Within DFT-r2SCAN, hydrogen interstitial defect in a-In-Zn-O, In/Zn = 1/5 (charge state -1, H bonded to two Zn atoms (1.63 and 1.67 Å), closest O 2.57 Å away from H) (remark: a learned potential made the glass; this method's wavenumbers just missed their lab check) is found to have an ω_max of H (harmonic) of 1600 cm⁻¹ and a net Bader charge of H of -0.41 e.
Within DFT-r2SCAN, H interstitial in amorphous In-Ga-Sn-O (In:Ga:Sn = 4:1:1) (one H–Sn bond (1.72 Å) and one H–In bond (2.41 Å), first O neighbour of H at 2.49 Å, defect in the -1 charge state) (remark: a learned potential made the glass; this method's wavenumbers just missed their lab check) is found to have an ω_max of H (harmonic) of 1793 cm⁻¹ and a net Bader charge of H of -0.37 e.
hydrogen interstitial defect in a-In-Ga-O, In/Ga = 3/1 (one H–Ga bond (1.55 Å) and one H–In bond (2.28 Å), first O neighbour of H at 2.30 Å, defect in the -1 charge state) was studied in DFT-r2SCAN (remark: a learned potential made the glass; this method's wavenumbers just missed their lab check), where its ω_max of H (harmonic) equals 1913 cm⁻¹ and its net Bader charge of H equals -0.36 e.
Within DFT-r2SCAN, H_O (one H on an O site) in amorphous In₂O₃ (charge state +1, H–In bond lengths 1.91, 2.06 and 2.36 Å, nearest H–O distance 2.76 Å) (remark: a learned potential made the glass; this method's wavenumbers just missed their lab check) is found to have an ω_max of H (harmonic) of 1394 cm⁻¹ and a net Bader charge of H of -0.50 e.
Within DFT-r2SCAN, one H atom captured in an O vacancy in a-InGaZnO_x (In:Ga:Zn = 5:1:3) (charge state +1, H bonded to two In atoms (1.86 and 1.96 Å), closest O 2.52 Å away from H) (remark: a learned potential made the glass; this method's wavenumbers just missed their lab check) is found to have an ω_max of H (harmonic) of 1444 cm⁻¹ and a net Bader charge of H of -0.42 e.
Within DFT-r2SCAN, one H atom captured in an O vacancy in a-InGaZnO_x (In:Ga:Zn = 1:3:6) (charge state +1, H bonded to two Zn atoms (1.67 and 1.74 Å), closest O 2.83 Å away from H) (remark: a learned potential made the glass; this method's wavenumbers just missed their lab check) is found to have an ω_max of H (harmonic) of 1442 cm⁻¹ and a net Bader charge of H of -0.44 e.
one H atom captured in an O vacancy in a-InGaZnO_x (In:Ga:Zn = 3:2:1) (charge +1, with H bonded to In at 1.89 Å, In at 2.15 Å, In at 2.32 Å, In at 2.44 Å, and 2.56 Å from the nearest O) was studied in DFT-r2SCAN (remark: a learned potential made the glass; this method's wavenumbers just missed their lab check), where its ω_max of H (harmonic) equals 1330 cm⁻¹ and its net Bader charge of H equals -0.50 e.
Within DFT-r2SCAN, oxygen vacancy occupied by one hydrogen atom in low-density amorphous InGaZnO₄ (ρ = 5.24 g/cm³) (charge: +1, H–Ga bond: 1.58 Å, nearest O to H: 2.77 Å) (remark: a learned potential made the glass; this method's wavenumbers just missed their lab check) is found to have an ω_max of H (harmonic) of 1842 cm⁻¹ and a net Bader charge of H of -0.40 e.